MnGa2GeN4 (I-42m), temperature: 300 by r2SCAN+rVV10 (remark: without scattering by spins) => lattice thermal conductivity along the most conductive direction at 300 K (BTE, r2SCAN) 95.46 W/(m·K), lattice contribution to the thermal conductivity at 300 K (directional average, single isotope per element, r2SCAN + BTE) 97.52 W/(m·K), aa component of the lattice thermal conductivity tensor at 300 K (BTE with r2SCAN force constants) 89.92 W/(m·K), r2SCAN lattice thermal conductivity κL in the b direction at 300 K from the phonon Boltzmann equation 89.92 W/(m·K), κL along c at 300 K (r2SCAN-BTE) 95.46 W/(m·K)